Calculated properties

La$_2$Zn$_5$Sn$_3$ (space group P$\bar{4}$m2) by r²SCAN → calculated band gap 0.00 eV
Na$_4$AuI$_5$ (space group R$\bar{3}$m) by PBEsol → calculated band gap 1.48 eV
In$_4$AlSb$_2$As$_3$ (space group R3m) by LDA → calculated band gap 0.00 eV
Tl$_2$ZnF$_4$ (space group I4/mmm) by evGW0@r2SCAN → calculated band gap 6.25 eV